Calculated properties

PET-MAD-S 1.6+D3(BJ) (machine-learned potential) gives W4MoS6Te4 (Cm) a lowest optical phonon at the zone centre (negative if imaginary) of 48.30 cm⁻¹.